First-principles data

BaSr3O3 (space group Imm2), under biaxial strain of -1% in the (001) plane by BEEF-vdW (remark: doubtful) -> electron effective mass 0.38 electron masses
GdCuSTe (space group R-3m), +0.5% uniaxial strain along [0001] by GGA-PBEsol (remark: doubtful) -> electron effective mass 7.32 electron masses